Computed values

* interstitial H in the SiO2/Si(110) interface region, 3.0 Å into the amorphous SiO2 from interface 2, bonded to 1 O at charge +1, bonded to 1 Si at charge -1: r²SCAN (remark: one site in one model; one charge is only metastable; its rebonding leaves an atom further out short of a bond; the H stays a proton, with its electrons on the stack's own atoms; the same calculation in HSE06 missed its lab check) E_t − E_v (+1/0), Si 1.07 eV
* HfSiO4/Si(001) interface with a nearby oxygen vacancy, 0.4 Å into the amorphous HfSiO4 from interface 1, the upper (001) face of Si against HfSiO4: HISS (remark: one site in one model; a metastable level in HSE06; the same calculation in HSE06 missed its lab check) E_t − E_v (+1/0), Si 0.15 eV